ordered Cd$_{0.75}$Hg$_{0.25}$Te (space group #215) by PBE+D3(BJ) → ΔE$_{mix}$ vs. F$\bar{4}$3m HgTe and F$\bar{4}$3m CdTe -0.486 meV atom⁻¹